Within r2SCAN+rVV10, a (110) slab of YbPo (space group Fm-3m) (terminated by a half-occupied layer of YbPo over YbPo) is found to have a surface formation energy of 0.71 J/m^2.